DFT results

| Crystal | Space group | System | experiment | Theory | Formation enthalpy [eV per atom] |
|---|---|---|---|---|---|
| indium tungsten nitride (InWN3) | I-42d | - | - | DFT (r2SCAN) | -0.12 |
| ZnGa2As2 | Pm | - | - | r2SCAN+rVV10 | -0.27 |
| intermetallic W3Sn2 | P4/mmm | - | - | DFT (r2SCAN) | 0.34 |
| cobalt palladium copper hydride (Co3Pd2Cu4H5) | I4/mmm | - | - | DFT (r2SCAN) | 0.04 |
| intermetallic Cs2Au2CdBi2 | C2/m | - | - | DFT (r2SCAN) | -0.37 |
| Ge2NbO6 | P21/c | - | - | DFT (r2SCAN) | -2.14 |
| GeAs2Se5 | P21 | - | - | r2SCAN+rVV10 | -0.18 |
| Mg2(SO4)S | C2/m | - | - | r2SCAN+rVV10 | -2.00 |
| InGeTe | R-3m | - | - | r2SCAN+rVV10 | -0.25 |
| IrSb2O5 | Pc | - | - | r2SCAN+rVV10 | -1.27 |
| gallium zirconium oxide (Ga3ZrO6) | R-3 | - | - | DFT (r2SCAN) | -2.37 |
| Fe2Ti5C5Sb | P4/mmm | - | - | DFT-PBEsol | -0.65 |
| Cr2Co4P3 | Pnma | - | - | DFT (r2SCAN) | -0.53 |
| manganese fluoride (MnF3) | I41/a | - | MnF3 (C2/c): formation enthalpy -1071 kJ/mol (298.15 K) | r2SCAN+U+rVV10 | -2.73 |
| MgV4O5 | C2/m | - | - | r2SCAN+U | -2.13 |
| palladium fluoride (PdF2) | P21/c | no spin | PdF2 (phase not stated): formation enthalpy -468.6 kJ/mol, or -1.619 eV/atom (298.15 K) | r2SCAN+U | -1.37 |
| yttrium ruthenium oxide (Y3RuO7) | C2221 | - | - | DFT (r2SCAN) | -3.05 |
| Ti2SiO6 | P1 | - | - | DFT (r2SCAN) | -3.18 |
| bismuth niobium oxide (BiNbO4) | P21 | - | - | DFT (r2SCAN) | -2.17 |
| aluminum oxide (Al3O4) | P63/mmc | - | - | DFT (r2SCAN) | -3.01 |
| Hg4SiO4 | Cc | - | - | r2SCAN+rVV10 | -1.21 |
| zirconium chromium silicide (Zr2Cr3Si5) | C2/c | - | - | DFT (r2SCAN) | -0.46 |
| WRuO4N | P-1 | - | - | r2SCAN+rVV10 | -1.53 |
| ZrRuO4 | P2/c | - | - | DFT (r2SCAN) | -2.31 |